{"formula": "non-crystalline In–Ga–Zn oxide with [In]:[Ga]:[Zn] = 2:1:2", "case": "In atom (with a share of the trapped electrons; neighbours O at 2.19, 2.19, 2.25 and 2.29 Å; nearest metal In at 2.85 Å; 1.97 Å from the defect) at an O vacancy holding one H (charge -1; as H on metal; the missing O was bonded to 2 In and 2 Zn; nearest metals In at 2.0 Å, Zn at 2.0 Å, In at 2.1 Å, Zn at 2.3 Å and Ga at 3.4 Å)", "xc": "r²SCAN", "remark": "a learned potential made the glass; it may ionize in a larger cell; metals trap two of the electrons, and in HSE06 such forms are almost never as stable as charge +1", "gain of s electrons in the atom's sphere (relative to the same atom without the defect)": 0.16}
{"formula": "3C-SiC", "sg": "F-43m, #216", "case": "Zr_{Si}, neutral", "xc": "HSE06 (partly with r2SCAN force constants) + T-matrix", "remark": "not checked against measurements; from a small supercell, whose images affect the defect strongly", "lowest resonant phonon-scattering frequency (sharp or broad, from the scattering phase shifts) [THz]": 4.7}
{"formula": "RhSi", "sg": "Pnma", "case": "dissolved K, rich limits set by the pure elements or spontaneous vacancies, ignoring other compounds", "xc": "PBEsol on r2SCAN geometries", "remark": "the same calculation in r2SCAN missed its lab check; this route is in doubt", "equilibrium activation energy of diffusion by Si vacancies, from its most stable site (Rh-rich) [eV]": 2.24, "equilibrium activation energy of diffusion by Si vacancies, from its most stable site (Si-rich) [eV]": 5.49}
{"formula": "alpha-quartz SiO2", "sg": "P3_221, #154", "case": "C_{Si}-Li_{i} pair, charge 0, spin 1/2, about C1 symmetry, nucleus: O with 1 C at 1.35 Å and 1 Si at 1.64 Å, 1.35 Å from the atom with the most spin", "xc": "r2SCAN on HSE06 geometries", "remark": "in a test radical the isotropic part was over 25% off the all-electron value", "isotropic ¹⁷O hyperfine coupling a [MHz]": -15.1, "axial ¹⁷O hyperfine coupling b (A∥ = a + 2b) [MHz]": -18.5}
{"formula": "sapphire (Al2O3)", "case": "La_{Al}-Zn_{Al} pair, in its lowest form at each charge", "xc": "HSE", "remark": "the supercell may bias an open shell's anisotropy; not checked against measurements", "slope of the formation energy with tensile biaxial strain in the (001) plane (charge 0) [meV/%]": -691, "slope of the formation energy with tensile strain under uniaxial stress along [100] (charge 0, minimum over orientations) [meV/%]": -299, "slope of the formation energy with tensile strain under uniaxial stress along [100] (charge 0, maximum over orientations) [meV/%]": -203}
{"formula": "a single In adatom on Al(110)", "xc": "transition-state theory on RPBE with r2SCAN+rVV10's prefactor", "remark": "the same calculation in r2SCAN+rVV10 missed its lab check on barriers", "rate per path of hopping in the easiest direction (25 °C) [s⁻¹]": 3.2e+06, "rate per path of hopping in the easiest direction (100 °C) [s⁻¹]": 4.5e+07, "rate per path of hopping in the easiest direction (250 °C) [s⁻¹]": 9.5e+08, "rate per path of hopping in the easiest direction (400 °C) [s⁻¹]": 5.1e+09}
{"formula": "interstitial Mo in amorphous Zr2Al2O7", "case": "charge +3, mean over cells", "xc": "r²SCAN", "remark": "not checked against measurements; a learned potential made the glass; a lower path may be missing", "barrier to migrate 10 Å from its lowest site [eV]": 4.90}
{"formula": "Si₂Ge≡Si• defect at the SiO2/Si0.75Ge0.25(110) interface, Si0.75Ge0.25 pseudomorphic to Si", "case": "0.8 Å into the Si0.75Ge0.25 from interface 2, total charge +1, reaction: Si-H + H on an anion → bare Si + H2", "xc": "HSE06 + transition-state theory with a kT/h prefactor", "remark": "one path at one site in one model; the H2 is bound to the site; the reactants have a lower arrangement; this method missed its lab check", "log10 of the zero-point-corrected forward rate per second (at 125 °C)": 7.8, "log10 of the zero-point-corrected forward rate per second (at 400 °C)": 10.1}
{"formula": "wurtzite GaN", "sg": "P6_3mc, #186", "case": "Be_{Ga}-Zn_{Ga} pair, net spin 1 μB at charge +1 and 0 μB at charge 0", "xc": "DD-r2SCAN", "remark": "one charge is never the lowest (negative U); such values missed their lab check", "vertical emission energy if radiative (electron capture at charge +1) [eV]": 1.69, "vertical photoionization energy (hole release from charge +1) [eV]": 2.00}
{"formula": "polar orthorhombic (Pca21) ZrO2 with Sr on 3.12% of the cation sites and W on 3.12% of the cation sites", "case": "stress-free, one quasi-random Zr30SrWO64 cell, uniform polarization reversal through the tetragonal structure", "xc": "r2SCAN+rVV10", "mean travel of the anions relative to the cations [Å]": 0.568, "effective charge of an anion over its travel [e]": -1.97}
{"formula": "WCl5 adsorbed on Ge(100)-(2×1), with one H on each dimer atom", "case": "coverage 0.78 per nm², intact", "xc": "r2SCAN+rVV10", "remark": "not checked against measurements", "adsorption energy (negative if bound) [eV]": -0.90}
{"formula": "monoclinic ZrO2", "case": "Rh_{Zr}, charge +1, spin 1, about C1 symmetry, nucleus: O with 1 Rh at 2.08 Å and 3 Zr at 2.18 to 2.32 Å, 2.08 Å from the atom with the most spin", "xc": "HSE", "isotropic ¹⁷O hyperfine coupling a [MHz]": -2.35, "axial ¹⁷O hyperfine coupling b (A∥ = a + 2b) [MHz]": -2.56, "quadrupole coupling eQVzz/h of ¹⁷O [MHz]": -4.53, "field-gradient asymmetry η": 0.24, "net spin on the atom (in its Voronoi cell) [electrons]": 0.016, "net s spin on the atom (in its PAW sphere) [electrons]": 0.001}
{"formula": "gas-phase abstraction Sc(acac)3 + OH → Sc(CH3C(O)CHC(CH2)O)(acac)2 + H2O", "case": "acac: acetylacetonate", "xc": "PW6B95-D3(BJ)//ωB97X-D3(BJ)", "remark": "the same calculation in ωB97M-V missed its lab check on transition metals' reaction enthalpies", "reaction enthalpy at 298 K [kJ/mol]": -100.5}
{"formula": "W on Ga's site with added H near the interface of amorphous SiO2 on β-Ga2O3(-201)", "case": "2.6 Å into the β-Ga2O3 from interface 1", "xc": "HSE", "remark": "one site in one model", "net spin moment (charge state +4) [μB]": 0.00}
{"formula": "bare bixbyite In2O3(111)", "case": "ligand transfer O* + BBr3 → O-BBr2* + Br*, which hands Br to a top In atom (originally bonded to 5 O), 1.78 nm² cell", "xc": "RPBE//r2SCAN+rVV10", "remark": "not checked against measurements; includes a rearrangement of the surface; the ligand ends on another atom", "reaction energy (from the separated reactants to the product) [eV]": -0.73}
{"formula": "a single Sb adatom on Rh(100)", "xc": "GGA-PBEsol", "remark": "the same calculation in r2SCAN+rVV10 missed its lab check on barriers", "hopping diffusion barrier in the easiest direction [eV]": 1.062, "barrier for exchange with a surface atom [eV]": 1.739}